## ordered In0.75Ga0.25As (P3m1, No. 156)
r2SCAN results
E_form: -0.37 eV atom⁻¹

## Al2AuCa (001) surface (Cmcm, No. 63), t_film = 7.0 Å
r2SCAN results
surface energy σ: 1.32 J/m2

## In6AlP3As4 (Cm), S substituting for As (site 4 of 4), 1 in 12
PBEsol results
a-axis lattice constant: 6.670 Å
lattice parameter b: 3.880 Å
cell length c: 22.68 Å
average nearest-neighbor distance at the 6-coordinate dopant site: 2.779 Å
relative change in mean atomic volume: -0.386 %

## NaAgC2N2 (R-3m), Cd substituting for Ag, 1 in 4
PBE0-1/3 results
remark: doubtful: the k-mesh, or the interpolation on it, may be too coarse
calculated widest DOS gap near the Fermi level E_F: 3.337 eV
total spin magnetic moment of the cell: 0.000 μB
largest on-site spin moment: 0.000 μB

## K2N2Cl (010) surface (C2/m, No. 12), t_film = 8.4 Å
PBEsol results
density of states within about 0.2 eV of the Fermi energy: 0.629 states/eV per atom

## Ir3Si (I4/mcm, No. 140), Pd at the Ir position (13-fold site), 1-in-24 replacement
HSE06 results
density of states within about 0.4 eV of the Fermi energy: 0.373 states/eV per atom

## trirutile-type Ta2NiO6, P at the Ni position, 1-in-4 replacement
DD-RSH-CAM results
remark: doubtful
calculated widest DOS gap near the Fermi level E_F: 2.079 eV
calculated electronic gap between occupied and empty levels: 0.000 eV
total spin magnetic moment of the cell: 1 μB
largest on-site spin moment: 1.836 μB

## Cu2SrB2O6 (I4/mcm, No. 140), Fe at the Cu position, 1-in-8 replacement
r2SCAN results
remark: not the ground state
a-axis lattice constant: 9.011 Å
cell length c: 6.676 Å
average nearest-neighbor distance at the 4-coordinate dopant site: 1.898 Å
relative change in mean atomic volume: 0.279 %